Calculated properties

La₂Ni₃IrGe₄ (P4mm, #99), neutral Ir antisite on the Ni site (5-fold site), 30-atom simulation cell, with respect to the elemental phases by r2SCAN+rVV10 -> E_form -0.3 eV
Sc5SbSe5, (100) film, about 12 Å thick (on the ordered crystal's own axes), with In for the outermost Sc by optB88-vdW -> electronic density of states near the Fermi level (within about 0.2 eV) 0.188 states/eV per atom
L12 Au₃Cu, Au-site As, 1/24 substitution by DFT-HSE06 -> substitutional energy 0.8 eV
Sr₃As₂ (Immm, #71) by DFT-PBEsol -> V/N 39 Å3/atom